With DFT-r2SCAN, we obtain for the neutral Pb vacancy ($\mathrm{V_{Pb}}$) (site 3 of 3) in Zn$_{2}$Pb$_{3}$S$_{5}$ [Cm] (30-atom cell) a mean radial displacement of the defect's first coordination shell (positive outward) of 0.180 Å and a max. displacement of host atoms of 0.228 Å.
Calculations on a neutral Pd-on-V antisite (next to 8 Pd and 4 V) in V3Pd5 [Cmmm] (32-atom cell) with DFT-r2SCAN (remark: doubtful: the cells may be in different spin or electronic states, so their differences needn't come from the stated change) yield a mean radial displacement of the defect's first coordination shell (positive outward) of 0.036 Å and a max. displacement of host atoms of 0.136 Å.
Calculations on a neutral Al-on-Ti antisite in Mg2Ti3AlS8 [R-3m] (28-atom cell) with DFT-r2SCAN yield a mean radial displacement of the defect's first coordination shell (positive outward) of -0.061 Å and a max. displacement of host atoms of 0.064 Å.
Calculations on the neutral La vacancy ($\mathrm{V_{La}}$) (next to 3 As, 1 Bi and 2 Sb) in La$_{4}$As$_{2}$SbBi [P2/m] (32-atom cell) with DFT-r2SCAN yield a mean radial displacement of the defect's first coordination shell (positive outward) of -0.360 Å and a max. displacement of host atoms of 2.421 Å.
With DFT-r2SCAN, we obtain for the neutral W vacancy ($\mathrm{Vac_{W}}$) (site 1 of 2) in VW$_{2}$Ta$_{5}$C$_{8}$ [Cm] (48-atom cell) a mean radial displacement of the defect's first coordination shell (positive outward) of 0.006 Å and a max. displacement of host atoms of 0.343 Å.
With DFT-PBEsol, we obtain for a neutral Al-on-In antisite in LaInAl [P-6m2] (36-atom cell) (remark: doubtful: the cell's symmetry or starting geometry may have kept it from a lower structure) a mean radial displacement of the defect's first coordination shell (positive outward) of -0.063 Å and a max. displacement of host atoms of 0.077 Å.
Calculations on neutral antisite In on the P sublattice ($\mathrm{In_{P}}$) (site 1 of 4) in GaIn$_{2}$P$_{3}$ [Pmm2] (24-atom cell) with DFT-PBEsol yield a mean radial displacement of the defect's first coordination shell (positive outward) of 0.166 Å and a max. displacement of host atoms of 0.180 Å.
With DFT-r2SCAN, we obtain for the neutral In vacancy ($\mathrm{V_{In}}$) (site 2 of 3) in ordered Sc$_{0.25}$In$_{0.375}$Ga$_{0.375}$N [Cm] (32-atom cell) a mean radial displacement of the defect's first coordination shell (positive outward) of 0.155 Å and a max. displacement of host atoms of 0.205 Å.
Calculations on the neutral Te vacancy ($\mathrm{V_{Te}}$) (site 3 of 8) in Zn$_{5}$Cd$_{2}$BeTe$_{8}$ [R3m] (48-atom cell) with DFT-HSE06 yield a mean radial displacement of the defect's first coordination shell (positive outward) of -0.088 Å and a max. displacement of host atoms of 0.957 Å.
With DFT-r2SCAN, we obtain for neutral antisite Cu on the Au sublattice ($\mathrm{Cu_{Au}}$) (site 1 of 5) in Cu$_{3}$Au$_{12}$Mn [P4/mmm] (32-atom cell) a mean radial displacement of the defect's first coordination shell (positive outward) of -0.048 Å and a max. displacement of host atoms of 0.078 Å.
With DFT-r2SCAN, we obtain for neutral antisite Al on the Au sublattice ($\mathrm{Al_{Au}}$) (5-fold site) in Al$_{4}$Au$_{3}$IrLa$_{2}$ [P$\bar{4}$m2] (30-atom cell) a mean radial displacement of the defect's first coordination shell (positive outward) of 0.027 Å and a max. displacement of host atoms of 0.144 Å.
With DFT-r2SCAN, we obtain for neutral antisite Pd on the Sc sublattice ($\mathrm{Pd_{Sc}}$) in ZnPdPtSc [I$\bar{4}$m2] (32-atom cell) a mean radial displacement of the defect's first coordination shell (positive outward) of -0.039 Å and a max. displacement of host atoms of 0.118 Å.
Calculations on neutral antisite Ge on the Fe sublattice ($\mathrm{Ge_{Fe}}$) in FeMnCaGe$_{2}$ [I$\bar{4}$m2] (25-atom cell) with DFT-r2SCAN yield a mean radial displacement of the defect's first coordination shell (positive outward) of 0.100 Å and a max. displacement of host atoms of 0.114 Å.
Calculations on the neutral Ni vacancy ($\mathrm{V_{Ni}}$) (next to 8 Ni and 4 Pd) in Ni$_{5}$Pd$_{4}$ [I4/mmm] (27-atom cell) with DFT-PBEsol yield a mean radial displacement of the defect's first coordination shell (positive outward) of -0.042 Å and a max. displacement of host atoms of 0.289 Å.
With DFT-HSE06, we obtain for the neutral F vacancy ($\mathrm{V_{F}}$) (site 4 of 4) in KSb$_{4}$F$_{13}$ [I$\bar{4}$] (36-atom cell) a mean radial displacement of the defect's first coordination shell (positive outward) of -0.163 Å and a max. displacement of host atoms of 0.219 Å.
Calculations on the neutral Cu vacancy ($\mathrm{V_{Cu}}$) in CuCsSe$_{4}$ [P2$_{1}$2$_{1}$2$_{1}$] (48-atom cell) with DFT-PBEsol yield a mean radial displacement of the defect's first coordination shell (positive outward) of 0.089 Å and a max. displacement of host atoms of 0.202 Å.
Calculations on the neutral Ca vacancy ($\mathrm{V_{Ca}}$) in Zn$_{6}$Au$_{3}$Ca$_{2}$ [P31m] (33-atom cell) with DFT-r2SCAN yield a mean radial displacement of the defect's first coordination shell (positive outward) of -0.023 Å and a max. displacement of host atoms of 0.138 Å.
With DFT-r2SCAN, we obtain for the neutral C vacancy ($\mathrm{V_{C}}$) in Ta$_{3}$HfC$_{2}$ [P6$_{3}$/mmc] (48-atom cell) a mean radial displacement of the defect's first coordination shell (positive outward) of 0.011 Å and a max. displacement of host atoms of 0.061 Å.
Calculations on the neutral O vacancy ($\mathrm{V_{O}}$) (next to 1 Mg and 3 Zn) in ordered Mg$_{0.5}$Zn$_{0.5}$O [P$\bar{4}$2$_{1}$m] (32-atom cell) with DFT-r2SCAN yield a mean radial displacement of the defect's first coordination shell (positive outward) of -0.151 Å and a max. displacement of host atoms of 0.262 Å.
Calculations on a neutral W vacancy (site 1 of 3) in W3MoS3Te5 [P1] (24-atom cell) with r2SCAN+rVV10 yield a mean radial displacement of the defect's first coordination shell (positive outward) of 0.011 Å and a max. displacement of host atoms of 0.380 Å.
With DFT-PBEsol, we obtain for neutral antisite Sr on the Ti sublattice ($\mathrm{Sr_{Ti}}$) in tetragonal TiSrO$_{3}$ [I4/mcm] (40-atom cell) a mean radial displacement of the defect's first coordination shell (positive outward) of 0.239 Å and a max. displacement of host atoms of 0.797 Å.
Calculations on neutral antisite Fe on the Ni sublattice ($\mathrm{Fe_{Ni}}$) (next to 4 Fe and 8 Ni) in Ni$_{5}$Fe$_{2}$Cr [I4/mmm] (32-atom cell) with DFT-PBEsol (remark: doubtful) yield a mean radial displacement of the defect's first coordination shell (positive outward) of 0.005 Å and a max. displacement of host atoms of 0.007 Å.
Calculations on the neutral Y vacancy ($\mathrm{V_{Y}}$) in CuPt$_{3}$Y$_{2}$Ge$_{4}$ [P$\bar{4}$m2] (30-atom cell) with DFT-r2SCAN yield a mean radial displacement of the defect's first coordination shell (positive outward) of -0.004 Å and a max. displacement of host atoms of 0.063 Å.
Calculations on the neutral W vacancy ($\mathrm{V_{W}}$) (site 2 of 2) in ordered Ta$_{0.5}$Nb$_{0.5}$WCo$_{6}$ [Pmm2] (32-atom cell) with DFT-r2SCAN yield a mean radial displacement of the defect's first coordination shell (positive outward) of -0.050 Å and a max. displacement of host atoms of 0.104 Å.
With DFT-r2SCAN, we obtain for the neutral Sr vacancy ($\mathrm{V_{Sr}}$) (next to 4 S and 2 Se) in ordered SrS$_{0.2}$Se$_{0.8}$ [I4/mmm] (30-atom cell) a mean radial displacement of the defect's first coordination shell (positive outward) of 0.068 Å and a max. displacement of host atoms of 0.167 Å.
With DFT-r2SCAN, we obtain for a neutral Sc-on-Br antisite in Fr2ScTlBr6 [Fm-3m] (30-atom cell) a mean radial displacement of the defect's first coordination shell (positive outward) of 0.425 Å and a max. displacement of host atoms of 0.677 Å.
Calculations on the neutral Si vacancy ($\mathrm{V_{Si}}$) (site 3 of 5) in Sn$_{3}$Si$_{5}$CGe$_{7}$ [Cm] (48-atom cell) with DFT-r2SCAN yield a mean radial displacement of the defect's first coordination shell (positive outward) of -0.243 Å and a max. displacement of host atoms of 0.435 Å.
Calculations on the neutral Pt vacancy ($\mathrm{V_{Pt}}$) (next to 10 Mo and 2 W) in Pt$_{3}$Mo$_{8}$W [P2/m] (24-atom cell) with DFT-r2SCAN yield a mean radial displacement of the defect's first coordination shell (positive outward) of -0.047 Å and a max. displacement of host atoms of 0.090 Å.
With DFT-r2SCAN, we obtain for the neutral Al vacancy ($\mathrm{V_{Al}}$) in AlHf$_{2}$Si$_{2}$ [Immm] (30-atom cell) a mean radial displacement of the defect's first coordination shell (positive outward) of -0.210 Å and a max. displacement of host atoms of 0.215 Å.
With DFT-r2SCAN, we obtain for the neutral Sr vacancy ($\mathrm{V_{Sr}}$) (next to 4 Rh and 4 Si) in ordered SrRhGe$_{0.5}$Si$_{0.5}$ [P4mm] (24-atom cell) a mean radial displacement of the defect's first coordination shell (positive outward) of -0.001 Å and a max. displacement of host atoms of 0.051 Å.
Calculations on neutral antisite Na on the W sublattice ($\mathrm{Na_{W}}$) in spinel WNa$_{2}$O$_{4}$ (28-atom cell) with DFT-PBEsol (remark: doubtful: the cell, or its vacuum, may be too small for this result) yield a mean radial displacement of the defect's first coordination shell (positive outward) of 0.654 Å and a max. displacement of host atoms of 0.735 Å.
Calculations on a neutral Ti-on-Ag antisite in Ti2AgAl3 [P3m1] (24-atom cell) with DFT-r2SCAN yield a mean radial displacement of the defect's first coordination shell (positive outward) of -0.007 Å and a max. displacement of host atoms of 0.081 Å.